Simulation summary

## silicon (Si), rhenium interstitial defect (Re(i)), charge 0, spin 1/2, about D2 symmetry, nucleus: Si with 4 Si at 2.35 to 2.39 Å and 1 Re at 2.72 Å, 2.72 Å from the atom with the most spin, mean of 2 alike, the lower in isotropic coupling's size of 2 such
DD-PBE0 on HSE06 geometries results
remark: sensitive to the k-mesh
net spin on the atom (in its Voronoi cell): 0.008 electrons